Within DFT (r2SCAN), cesium silver indium chloride double perovskite [Fm$\bar{3}$m] is found to have a mean electronic relative permittivity of 3.371, a long-wavelength refractive index (mean over directions) of 1.836 and a birefringence (extraordinary less ordinary index) of 0.000.

SbAsN6 [R3] (+0.5% uniaxial strain along [11-20]) was studied in EV93 (remark: doubtful), where its mean electronic relative permittivity equals 9.123 and its long-wavelength refractive index (mean over directions) equals 3.020.

lithium orthotantalate [C2/m] (biaxial ε$_∥$ = +2%, (001) plane) was studied in DFT (PBEsol), where its mean electronic relative permittivity equals 3.978 and its long-wavelength refractive index (mean over directions) equals 1.994.

Hg2 Mg2 S1 Se3 [P3m1] was studied in r²SCAN+D3(BJ) (remark: doubtful), where its mean electronic relative permittivity equals 6.660 and its long-wavelength refractive index (mean over directions) equals 2.581.